When the reaction Si(hfac)2* + Hhfac(g) → Si(hfac)3* + H* (on O) at a top Si atom (originally bonded to 4 O) on amorphous SiO2 with 1.4 free OH per nm² (1.45 nm² cell) is calculated with r2SCAN+rVV10 (remark: not checked against measurements; a state is an ion pair, not a neutral adsorbed molecule; a state may be metastable; another Si also takes a fifth neighbour, which the equation doesn't show; crowded by its periodic images; one patch of a glass that a learned potential made; the site is in a strained three-membered ring; the surface is metastable, as it has a lower form), the ligand-uptake reaction energy is -0.81 eV. We ran rev-vdW-DF2//r2SCAN+rVV10 on the reaction Sn* + F* + Hacnac(g) → Sn(acnac)* + HF(g) (acnac = 4-iminopent-2-en-2-olate) at a top Sn atom (originally bonded to 6 F) on SnF4 (001) (1.65 nm² cell) (remark: not checked against measurements) and found that its ligand-uptake reaction energy is -0.79 eV. We ran rev-vdW-DF2//r2SCAN+rVV10 on the reaction Zr* + PMe3(g) → Zr(PMe3)* at a top Zr atom (originally bonded to 6 F; already out on the surface, 6.4 Å from its lattice site) on ZrO2(-111) (monoclinic, fluorinated surface, 18.0 F/nm²) (in a rebuilt form of the surface, 1.33 nm² cell) (remark: not checked against measurements; a state may be metastable; the surface has many rebuilt forms, and lower ones may exist; the surface is metastable, as it has a lower form) and found that its ligand-uptake reaction energy is -1.41 eV. When the reaction Al(dmae)2* + F* + Hdmae(g) → Al(dmae)3* + HF(g) (dmae = 2-dimethylaminoethoxide) at a top Al atom (originally bonded to 3 O and 3 F) on F-terminated α-Al2O3(0001) (15.3 F/nm²) (1.37 nm² cell) is calculated with HSE06-D3(BJ)//r2SCAN+rVV10 (remark: not checked against measurements; a state may be metastable; crowded by its periodic images), the ligand-uptake reaction energy is 0.54 eV.